Formula, Functional, Remark, Result
cubic BAs(110) covered by α-BiTaO₄(110), r2SCAN+rVV10, -, work of separation 1.92 J/m²; shortest distance across 1.41 Å; interface dipole -1.09 eV
orthorhombic PbBr₂(001) covered by orthorhombic NiSi(111), r2SCAN+rVV10, this method failed a lab check: work of separation, work of separation 0.85 J/m²
monoclinic Ba₃As₁₄(010) covered by rhombohedral BaTiO₃(112̄0), r2SCAN+rVV10, -, work of separation 0.25 J/m²; shortest distance across 1.79 Å; interface dipole -0.76 eV
"I-42d AgInTe2(110) on P-4m2 CdZnTe2(112) [zincblende (110)], fit 2", r2SCAN+rVV10, -, work of separation 0.75 J/m²; shortest distance across 2.62 Å; interface dipole 0.02 eV
P63/mmc Ru(0001) on I4/mmm In(001), r2SCAN+rVV10, -, work of separation 3.00 J/m²; shortest distance across 2.70 Å; contact potential 0.95 eV
Sn(100) in contact with Pd₂Si(0001), r2SCAN+rVV10, -, work of separation 2.00 J/m²; work of adhesion (at most twice the metal's surface energy) 1.19 J/m²; contact angle 0 degrees; spacing 2.06 Å
apatite Ca₅P₃O₁₂F(0001) covered by hexagonal FeSn(0001), r2SCAN+rVV10, this method failed a lab check: work of separation, work of separation 0.56 J/m²
Ag(001) in contact with ε-TaN-type TaN(112̄0), r2SCAN+rVV10, -, work of separation 1.32 J/m²; work of adhesion (at most twice the metal's surface energy) 1.32 J/m²; contact angle 89 degrees; spacing 2.20 Å
cementite-type Cr₃C(010) covered by tetragonal TaO₂(100), r2SCAN+rVV10, -, work of separation 3.08 J/m²; shortest distance across 1.81 Å; contact potential -0.23 eV
monoclinic Ag₂ZnSiO₄(010) covered by cubic TmAu(100), r2SCAN+rVV10, this method failed a lab check: work of separation, work of separation 3.63 J/m²
monoclinic ScTaO₄(010) covered by orthorhombic GeS(001), r2SCAN+rVV10, -, work of separation 0.39 J/m²; shortest distance across 2.60 Å; interface dipole -0.16 eV
orthorhombic SiSe₂(100) covered by orthorhombic SrCaGe(101), r2SCAN+rVV10, -, work of separation 0.41 J/m²; shortest distance across 2.45 Å; interface dipole -1.21 eV
Cr(110) in contact with Zr-terminated CaZrO₃(010), r2SCAN+rVV10, this method failed a lab check: a work of adhesion's change between two substrates, work of separation 1.96 J/m²; work of adhesion (at most twice the metal's surface energy) 1.96 J/m²; contact angle 112 degrees
orthorhombic Zr₃AlN(010) covered by cubic ScAs(100), r2SCAN+rVV10, -, work of separation 2.53 J/m²; shortest distance across 2.63 Å; contact potential 0.31 eV
Ba(110) on W-ended W2B(001) (CuAl2 structure), r2SCAN+rVV10, -, work of separation 1.97 J/m²; work of adhesion (at most twice the metal's surface energy) 0.80 J/m²; contact angle 0 degrees; spacing 2.91 Å
P4/mmm TaRu(101) on Fmmm Rb2P3(011), r2SCAN+rVV10, this method failed a lab check: work of separation, work of separation 1.88 J/m²